Simulation summary

F on O's site in amorphous InGaZnO4 of low density (4.75 g/cm³) (at an O site originally bonded to Ga at 1.86 Å, Ga at 1.89 Å, In at 2.23 Å) was studied in DFT (r2SCAN) (remark: a learned potential made the glass; not checked against measurements; one site in one model), where its Fermi level, counted upwards from the conduction band minimum, at which the ion takes two electrons and parts into a neutral O vacancy and a distant ion (charge +1) equals 0.68 eV.